Calculated properties

Calculations on an O atom (neighbours Ga at 1.77 Å (which has 4 O), Zn at 1.96 Å (4 O), Zn at 1.99 Å (4 O); 3.01 Å from the defect) at an O vacancy holding one H (charge -1; as H on metal; the missing O was bonded to 2 Ga and 1 Zn; nearest metals Ga at 1.8 Å, Zn at 2.0 Å, Ga at 2.8 Å, Zn at 3.1 Å and Zn at 3.6 Å) in amorphous InGaZnO4 of low density (5.24 g/cm³) with r²SCAN (remark: such values missed their lab check; a learned potential made the glass; it may ionize in a larger cell; metals trap two of the electrons, and in HSE06 such forms are almost never as stable as charge +1) yield a ¹⁷O quadrupolar coupling constant C_Q of -4.69 MHz and a quadrupolar asymmetry of 0.87.